Simulation summary

* As3 Cu1 Ge1 Pb1 in P1: r2SCAN meta-GGA mean atomic volume 24.6 Å3/atom